DFT results

## Ti3MoAl2 [P-3m1], neutral Ti on the Mo site (Ti_Mo), calculated in a cell of 54 atoms
BEEF-vdW results
density of states within about 0.4 eV of the Fermi level: 0.678 states/eV per atom

## Cr3GaC2 [P63/mmc], neutral C vacancy, 48-atom cell
PBEsol results
density of states within about 0.4 eV of the Fermi level: 0.957 states/eV per atom
spin polarisation near the Fermi level: 8.57 %
net spin moment of the cell: 9.82 μB
largest spin moment on one atom: 0.825 μB

## YRuAl11 [P-1], neutral missing Al atom (v_Al) (next to 10 Al), calculated in a cell of 26 atoms
HISS results
density of states within about 0.4 eV of the Fermi level: 0.292 states/eV per atom

## Bi4As3 [R-3m], neutral native As interstitial (As_i), calculated in a cell of 28 atoms
PBEsol results
density of states within about 0.4 eV of the Fermi level: 0.490 states/eV per atom

## Pd7GaAs2Te2 [I4/mmm], Se substituting for Te, 1 in 4
HSE06 results
density of states within about 0.4 eV of the Fermi level: 0.253 states/eV per atom

## Mg3RhCu2 [P-3m1], neutral Mg-on-Cu antisite, 36-atom cell
PBEsol results
density of states within about 0.4 eV of the Fermi level: 0.408 states/eV per atom

## BaNbP2O8 [P-3m1]
r²SCAN results
density of states within about 0.4 eV of the Fermi level: 0.394 states/eV per atom

## Sr2RuPt3Ge4 [P-4m2], Au substituting for Pt (4-fold site), 1 in 9
r²SCAN results
density of states within about 0.4 eV of the Fermi level: 0.407 states/eV per atom

## V6IrGa [Pm-3], neutral Ga vacancy, 32-atom cell
r²SCAN results
density of states within about 0.4 eV of the Fermi level: 0.934 states/eV per atom

## TiMoGe4 [C2/m], Sc substituting for Ti, 1 in 6
HSE06 results
density of states within about 0.4 eV of the Fermi level: 0.294 states/eV per atom

## VW2CN2 [P-6m2]
optB88-vdW results
density of states within about 0.4 eV of the Fermi level: 0.368 states/eV per atom

## Ca2Pd9Bi [P4/mmm], substitutional Pt impurity at the Pd site (Pt_Pd) (site 1 of 4), 1 in every 18 substituted
WC results
density of states within about 0.4 eV of the Fermi level: 0.673 states/eV per atom

## Zr3TaTe8 [R-3m], neutral missing Zr atom (v_Zr), calculated in a cell of 24 atoms
optB88-vdW results
density of states within about 0.4 eV of the Fermi level: 0.523 states/eV per atom

## Nb2RhAl3 [P63/mmc], neutral Nb on the Rh site (Nb_Rh), calculated in a cell of 36 atoms
PBEsol results
density of states within about 0.4 eV of the Fermi level: 0.625 states/eV per atom

## Pt2NiAl3 [R3m], neutral native Al interstitial (Al_i), calculated in a cell of 24 atoms
r²SCAN results
density of states within about 0.4 eV of the Fermi level: 0.390 states/eV per atom

## PdAu4In [C2/m], neutral Pd vacancy, 36-atom cell
PBEsol results
density of states within about 0.4 eV of the Fermi level: 0.321 states/eV per atom